Simulation summary

Within PBEsol, Mg6SeTe5 [P3m1] is found to have a mh* (harmonic average over directions) of 0.478 m₀.